Formula  Space group  Case  Functional  Remark  Result  expt.
Mn3Fe4Co  C2/m  -  RPBE  doubtful  density of states N(E) averaged over approximately EF ± 0.2 eV 0.920 states/eV per atom; spin polarisation of the electronic states near the Fermi level 46.99 %; maximum atom-resolved spin moment 2.367 μB  -
HfWCN  R3m  -  MACE-MPA-0 (machine-learned potential)  -  B0 280 GPa  -
CuPt-ordered In2PAs  R3m  at 1 GPa  PET-MAD-S 1.6 (machine-learned potential)  -  volume per atom 26.6 A^3/atom  -
ordered In0.5Ga0.5Te  -  ultrathin sheet  DFT-LDA  doubtful  ionization potential 5.48 eV  -
Cd2NbVO7  Ima2  -  PBE+U  -  maximum atom-resolved spin moment 0.000 μB  -
W2MoCrN4  P-3m1  +1.5% uniaxial strain along [11-20]  DFT (PBEsol)  doubtful  density of states N(E) averaged over approximately EF ± 0.2 eV 0.463 states/eV per atom; strain energy 3.597 meV/atom; longitudinal stress in uniaxial tension (+) or compression (−) 8.335 GPa  -
ordered Mg0.4Zn0.6O  R3m  -  DFT (r2SCAN)  -  theoretical minimum vertical band gap 1.850 eV  Mg0.4Zn0.6O (alloy, wurtzite, P63mc): optical gap = 4.35 eV (film, 298 K, direct-gap plot, excitonic edge, barrier layer, optical transmittance)
δ′-Ti2N  I41/amd  +1.5% biaxial strain in the (001) plane  GFN1-xTB (tight binding)  -  strain energy 3.331 meV/atom; direction-averaged in-plane stress σip (positive for tension) 2.798 GPa  -
Ta3AlC2  P6_3/mmc  +1.5% uniaxial strain along [0001]  DFT-LDA  -  average transverse strain -0.339 %  -
SiSn  P63/mmc  -  revTPSS  doubtful  average band velocity magnitude at EF 9.980 10⁵ m/s  -
HfPd5  F-43m  -  DFT (PBE)  -  formation energy per atom -0.40 eV per atom  -
SnO  Pmn2_1  -  rev-vdW-DF2  -  theoretical minimum vertical band gap 2.196 eV  SnO (P4/nmm): smallest direct gap = 2.5 eV